Simulation summary

| Compound | System | Functional | Remark | Result |
|---|---|---|---|---|
| beta-Si<sub>3</sub>N<sub>4</sub> | Ga incorporated on the Si sublattice (Ga<sub>Si</sub>), defect charge of -1 | HSE | its small supercell probably lowers the symmetry | distance from Ga to N (the 4 nearest N) 1.87 Å; stretching force constant between Ga and N (the 4 nearest N) 12.3 eV/Å² |
| wurtzite AlN | Ga incorporated on the Al sublattice (Ga<sub>Al</sub>), charge-neutral | HSE | - | distance from Ga to N (the 3 nearest N) 1.93 Å; stretching force constant between Ga and N (the 3 nearest N) 8.5 eV/Å²; distance from Ga to N (the 4th nearest N) 1.95 Å; stretching force constant between Ga and N (the 4th nearest N) 7.6 eV/Å² |